K2V2HF3Cl4 (Fmmm, #69) by DFT (PBEsol) → average distance between H and its 2 nearest neighbours 1.819 Å